Computed values

B2AsP in P-4m2 / r2SCAN / V_zz(B) -0.093 ×10²¹ V/m² / boron electric field gradient (EFG) asymmetry parameter 0.68 / size of the B NMR quadrupolar coupling C_Q 0.091 MHz / highest pure quadrupole resonance frequency of boron 0.049 MHz / V_zz(As) 0.24 ×10²¹ V/m² / arsenic electric field gradient (EFG) asymmetry parameter 0.00
LaFe2Ge2 in I4/mmm / r2SCAN / V_zz(La) -2.64 ×10²¹ V/m² / lanthanum electric field gradient (EFG) asymmetry parameter 0.00 / size of the La NMR quadrupolar coupling C_Q 13.1 MHz / highest pure quadrupole resonance frequency of lanthanum 2.81 MHz / V_zz(Fe) -1.22 ×10²¹ V/m² / iron electric field gradient (EFG) asymmetry parameter 0.00
Fr2SiSb2 in Ibam / r2SCAN+rVV10 / V_zz(Fr) 16.0 ×10²¹ V/m² / francium electric field gradient (EFG) asymmetry parameter 0.61 / V_zz(Si) -0.45 ×10²¹ V/m² / silicon electric field gradient (EFG) asymmetry parameter 0.86 / V_zz(Sb) -31.4 ×10²¹ V/m² / antimony electric field gradient (EFG) asymmetry parameter 0.84
MgNiRh2N in P4/mmm / r2SCAN / V_zz(Mg) -0.66 ×10²¹ V/m² / magnesium electric field gradient (EFG) asymmetry parameter 0.00 / size of the Mg NMR quadrupolar coupling C_Q 3.15 MHz / highest pure quadrupole resonance frequency of magnesium 0.946 MHz / V_zz(Ni) 6.99 ×10²¹ V/m² / nickel electric field gradient (EFG) asymmetry parameter 0.00
LiBaCuF6 in P312 / r2SCAN / V_zz(Li) 0.014 ×10²¹ V/m² / lithium electric field gradient (EFG) asymmetry parameter 0.00 / size of the Li NMR quadrupolar coupling C_Q 0.013 MHz / highest pure quadrupole resonance frequency of lithium 0.007 MHz / V_zz(Ba) -10.6 ×10²¹ V/m² / barium electric field gradient (EFG) asymmetry parameter 0.00
Na4Ac3ScS8 in R-3m / r2SCAN+rVV10 / V_zz(Sc) 0.178 ×10²¹ V/m² / scandium electric field gradient (EFG) asymmetry parameter 0.00 / size of the Sc NMR quadrupolar coupling C_Q 0.946 MHz / highest pure quadrupole resonance frequency of scandium 0.203 MHz / V_zz(Ac) 17.7 ×10²¹ V/m² / actinium electric field gradient (EFG) asymmetry parameter 0.44
CaAg2Sn3 in Immm / r2SCAN / V_zz(Ca) 1.27 ×10²¹ V/m² / calcium electric field gradient (EFG) asymmetry parameter 0.32 / size of the Ca NMR quadrupolar coupling C_Q 1.25 MHz / highest pure quadrupole resonance frequency of calcium 0.265 MHz
LaIrAuSn2 in P21/m / r2SCAN / V_zz(La) 5.86 ×10²¹ V/m² / lanthanum electric field gradient (EFG) asymmetry parameter 0.05 / size of the La NMR quadrupolar coupling C_Q 29.2 MHz / highest pure quadrupole resonance frequency of lanthanum 6.26 MHz
Mg2FeRuP2 in Ibam / r2SCAN / V_zz(Mg) -1.76 ×10²¹ V/m² / magnesium electric field gradient (EFG) asymmetry parameter 0.09 / size of the Mg NMR quadrupolar coupling C_Q 8.46 MHz / highest pure quadrupole resonance frequency of magnesium 2.53 MHz / V_zz(Fe) -1.45 ×10²¹ V/m² / iron electric field gradient (EFG) asymmetry parameter 0.48
TmNiB4 in Pbam / r2SCAN / V_zz(Ni) 2.93 ×10²¹ V/m² / nickel electric field gradient (EFG) asymmetry parameter 0.30 / size of the Ni NMR quadrupolar coupling C_Q 11.5 MHz / highest pure quadrupole resonance frequency of nickel 5.82 MHz
LaYbAl3O7 in P2_1 / r2SCAN / V_zz(La) -17.4 ×10²¹ V/m² / lanthanum electric field gradient (EFG) asymmetry parameter 0.27 / size of the La NMR quadrupolar coupling C_Q 86.7 MHz / highest pure quadrupole resonance frequency of lanthanum 18.4 MHz
RbNaN4 in I4_1/amd / r2SCAN / V_zz(Rb) 1.71 ×10²¹ V/m² / rubidium electric field gradient (EFG) asymmetry parameter 0.00 / size of the Rb NMR quadrupolar coupling C_Q 5.53 MHz / highest pure quadrupole resonance frequency of rubidium 2.76 MHz / V_zz(Na) 1.51 ×10²¹ V/m² / sodium electric field gradient (EFG) asymmetry parameter 0.00
HfAgGa in P-6m2 / r2SCAN / V_zz(Hf) -26.8 ×10²¹ V/m² / hafnium electric field gradient (EFG) asymmetry parameter 0.00 / size of the Hf NMR quadrupolar coupling C_Q 2183 MHz / highest pure quadrupole resonance frequency of hafnium 468 MHz / V_zz(Ag) 8.92 ×10²¹ V/m² / silver electric field gradient (EFG) asymmetry parameter 0.00
TiPtCu2Zn in P21/m / r2SCAN / V_zz(Ti) 2.48 ×10²¹ V/m² / titanium electric field gradient (EFG) asymmetry parameter 0.55 / size of the Ti NMR quadrupolar coupling C_Q 14.8 MHz / highest pure quadrupole resonance frequency of titanium 3.08 MHz / V_zz(Zn) -1.90 ×10²¹ V/m² / zinc electric field gradient (EFG) asymmetry parameter 0.25
Zr2MnFe3 in P6_3/mmc / r2SCAN / V_zz(Zr) 0.49 ×10²¹ V/m² / zirconium electric field gradient (EFG) asymmetry parameter 0.00 / size of the Zr NMR quadrupolar coupling C_Q 2.10 MHz / highest pure quadrupole resonance frequency of zirconium 0.630 MHz / V_zz(Mn) -4.53 ×10²¹ V/m² / manganese electric field gradient (EFG) asymmetry parameter 0.00
PtGe13Si17P in Pm / r2SCAN / V_zz(P) -5.32 ×10²¹ V/m² / phosphorus electric field gradient (EFG) asymmetry parameter 0.34
cubic Laves phase NaPt2 / r2SCAN / V_zz(Na) 0.00 ×10²¹ V/m²
ZrPdAg in P6_3/mmc / r2SCAN / V_zz(Zr) 3.80 ×10²¹ V/m² / zirconium electric field gradient (EFG) asymmetry parameter 0.00 / size of the Zr NMR quadrupolar coupling C_Q 16.2 MHz / highest pure quadrupole resonance frequency of zirconium 4.85 MHz / V_zz(Pd) 4.84 ×10²¹ V/m² / palladium electric field gradient (EFG) asymmetry parameter 0.00
Fr3Cu3Ta2S8 in C2 / r2SCAN+rVV10 / V_zz(Ta) -10.6 ×10²¹ V/m² / tantalum electric field gradient (EFG) asymmetry parameter 0.97 / size of the Ta NMR quadrupolar coupling C_Q 812 MHz / highest pure quadrupole resonance frequency of tantalum 156 MHz
KMg4As3 in R-3m / r2SCAN+rVV10 / V_zz(K) -1.30 ×10²¹ V/m² / potassium electric field gradient (EFG) asymmetry parameter 0.00 / size of the K NMR quadrupolar coupling C_Q 1.89 MHz / highest pure quadrupole resonance frequency of potassium 0.947 MHz
Ti4CSb2N in P-3m1 / r2SCAN / V_zz(C) 0.15 ×10²¹ V/m² / carbon electric field gradient (EFG) asymmetry parameter 0.00 / V_zz(Sb) -23.5 ×10²¹ V/m² / antimony electric field gradient (EFG) asymmetry parameter 0.00 / size of the Sb NMR quadrupolar coupling C_Q 309 MHz / highest pure quadrupole resonance frequency of antimony 92.6 MHz
Ba2AcRhO6 in C2/m / r2SCAN / V_zz(Ac) -13.4 ×10²¹ V/m² / actinium electric field gradient (EFG) asymmetry parameter 0.24
Sc8AsP3Se4 in R-3m / r2SCAN / V_zz(As) 0.04 ×10²¹ V/m² / arsenic electric field gradient (EFG) asymmetry parameter 0.00 / size of the As NMR quadrupolar coupling C_Q 0.326 MHz / highest pure quadrupole resonance frequency of arsenic 0.163 MHz / V_zz(P) 0.15 ×10²¹ V/m² / phosphorus electric field gradient (EFG) asymmetry parameter 0.66
Nb4Ru7Ge6 in Im-3m / r2SCAN / V_zz(Nb) 19.3 ×10²¹ V/m² / niobium electric field gradient (EFG) asymmetry parameter 0.00 / size of the Nb NMR quadrupolar coupling C_Q 150 MHz / highest pure quadrupole resonance frequency of niobium 24.9 MHz / V_zz(Ge) -0.36 ×10²¹ V/m² / germanium electric field gradient (EFG) asymmetry parameter 0.00